Computed values

When a surface Mo atom (bonded to H and 10 Mo, and to Si of the adsorbate; level with the adsorbate-free surface's top heavy atom; one of 2 alike) beside intact adsorbed SiH3(NMe2) on bare Mo(110) (coverage 0.89 per nm²) is calculated with r²SCAN+rVV10 (remark: at best metastable, as a reacted form is lower), the length of the Mo–H bond is 1.82 Å, the d_min(Mo–Mo) is 2.71 Å, the longest Mo-Mo bond distance is 3.16 Å and the Mo(surface)-Si(adsorbate) bond distance is 2.54 Å.